At the r²SCAN level, Au3Sb in I4/mmm shows a basal-plane ρλ of 11.62 10⁻¹⁶ Ω m² and a ρ × λ parallel to the c axis of 11.79 10⁻¹⁶ Ω m².
According to PBEsol, Ca2AuP in Fm-3m has a Voigt–Reuss–Hill shear modulus of 35.36 GPa, a Young's modulus (Voigt–Reuss–Hill average) of 88.85 GPa, an elastic stiffness coefficient c11 of 131.9 GPa, an elastic stiffness coefficient c12 of 25.17 GPa and an elastic stiffness coefficient c44 of 26.68 GPa.
At the PBEsol level, Sc₂Te (scandium telluride) in I4/mmm, tetragonal (under biaxial strain of -1.5% in the (001) plane) (remark: without LO-TO splitting) shows an ω_max(Γ) of 299 cm-1.
According to PBEsol, Sr₃InO (strontium indium oxide) in Pm-3m, cubic has an E_f of -1.34 eV atom⁻¹.
At the PBEsol+DMFT level, full-Heusler GaCo₂Fe (uniaxially strained by -1.5% along [111]) shows a largest local d moment surviving at long times in the paramagnet of 2.593 Bohr magnetons and a largest instantaneous d-shell magnetic moment of 2.795 Bohr magnetons.
According to PET-OMat-S+D3(BJ) (machine-learned potential), SrMgCdH₆ (strontium magnesium cadmium hydride) in P312, trigonal has a Voigt–Reuss–Hill shear modulus of 17.47 GPa, a Young's modulus (Voigt–Reuss–Hill average) of 45.51 GPa, an ω_max(Γ) of the simulation cell of 1311 cm-1, a ν_VRH of 0.302, an aggregate compressional wave velocity VP of 4.377 km s⁻¹ and a shear sound speed (polycrystalline) of 2.330 km s⁻¹.
At the PBEsol level, WNb₂Al₉ intermetallic in Fmmm, orthorhombic shows an electron-phonon resistivity at 300 K of 69.6 μΩ cm.
At the PBEsol level, CaMg3H4P4 in P2 shows a static relative permittivity of 12.4.
When ZnS (β, F-43m) is measured, the band gap is 3.54 eV (300 K). At the HSE06 level, NaCl-type zinc sulfide shows a theoretical band gap of 0.73 eV.
At the PBEsol+SOC level, ScMn2Si2 in I4/mmm shows a theoretical band gap of 0.00 eV.
According to PBEsol, CaCd₂PdPt intermetallic in Cmcm, orthorhombic (remark: doubtful) has a density of electronic states g(E) within roughly 0.2 eV on either side of the Fermi level of 0.338 states/eV per atom.
According to PBEsol, Ba₂O₅I in C2, monoclinic has a density of electronic states g(E) within roughly 0.2 eV on either side of the Fermi level of 0.473 states/eV per atom.
At the PBEsol level, Sc3Zn2In in P4/mmm shows an electron-phonon resistivity at 300 K of 34.2 μΩ cm.
According to r²SCAN, Ta5Mo in Cmmm has a mean atomic volume of 17.6 Å³ per atom.
According to vdW-DF2, In₄ZnP₄S in R3m, rhombohedral has a mean atomic volume of 27.3 Å³ per atom.
At the HSE06 level, In₂Al₅As₆Bi in R3m, rhombohedral shows a density of electronic states g(E) within roughly 0.4 eV on either side of the Fermi level of 0.088 states/eV per atom.
According to r²SCAN, Hf₂PdSi₂ (hafnium palladium silicide) in Immm, orthorhombic (under 1.5 GPa pressure) has a longest center-to-vertex distance in the Si coordination polyhedron of 2.418 angstrom and a dilatation ΔV/V of -0.862 %.
At the r2SCAN+D4 level, AlBaSb₂O₈ in P-3m1, trigonal shows a mean atomic volume of 16.3 Å³ per atom.
At the PBEsol level, Mo₃WO₁₂ (molybdenum tungsten oxide) in P1, triclinic (ε_biax = +3% in the (001) plane, all other strains zero) shows an E_strain of 7.866 meV atom⁻¹ and a mean in-plane stress σ∥ (positive = tensile) of 3.328 GPa.
At the PBEsol level, CsAlTe₂ (cesium aluminum telluride) in C2, monoclinic shows a mass per unit volume of 3.771 g/cm^3, an avg. NN distance rNN of 2.903 angstrom, an a of 13.70 angstrom, a b of 8.049 angstrom, a unit cell dimension c of 6.677 angstrom and an angle β between the conventional lattice vectors a and c of 96.87 deg.
According to optB88-vdW, W2Mo2S7Se in P3m1 has a hole effective mass mh* harmonically averaged over directions of 0.999 mₑ.
At the PBEsol level, AlGaHgTe₃Se in P1, triclinic (remark: doubtful) shows an average electron effective mass of 0.12 mₑ.
According to HSE06, Sr₂ScBiO₆ (strontium scandium bismuth oxide) in R-3, rhombohedral has an E_f of -2.48 eV atom⁻¹.
According to HSE06, Lu₃Ni₂Au intermetallic in P4/mmm, tetragonal has a density of electronic states g(E) within roughly 0.2 eV on either side of the Fermi level of 0.479 states/eV per atom, a Voigt–Reuss–Hill shear modulus of 40.92 GPa, a Young's modulus (Voigt–Reuss–Hill average) of 107.5 GPa, an elastic stiffness coefficient c11 of 146.9 GPa, an elastic stiffness coefficient c12 of 68.85 GPa and an elastic stiffness coefficient c13 of 66.48 GPa.
At the PBE0 level, Sc₂GaAlN₄ (scandium gallium aluminum nitride) in I-4, tetragonal shows a theoretical Eg (direct) of 4.925 eV.
At the DD-r2SCANH level, AlGaB₂N₄ in Amm2, orthorhombic (under biaxial strain of -1.5% in the (001) plane) shows a theoretical band gap of 4.96 eV.
At the HSE06 level, Li2CdSiTe4 in I-42m shows an E_f of -0.64 eV atom⁻¹.
At the r²SCAN level, MgCdZn₂Te₄ (magnesium cadmium zinc telluride) in P3m1, trigonal (remark: without LO-TO splitting) shows an ω_max(Γ) of 275 cm-1.
According to PBEsol, Be5STe4 in R3m has a mean atomic volume of 20.4 Å³ per atom.
At the r²SCAN level, CdZn₂Te₃ (cadmium zinc telluride) in Cm, monoclinic shows a theoretical band gap of 1.48 eV.
At the r²SCAN level, RbKLi2Te2 in P4mm shows a mass per unit volume of 3.469 g/cm^3, an avg. NN distance rNN of 3.113 angstrom, an a of 4.896 angstrom, a unit cell dimension c of 7.859 angstrom and an average distance from the Te site to its 4 nearest neighbors of 2.876 angstrom.
At the HSE06 level, CoRu₇ intermetallic in Fm-3m, cubic (remark: without LO-TO splitting) shows an ω_max(Γ) of 195 cm-1.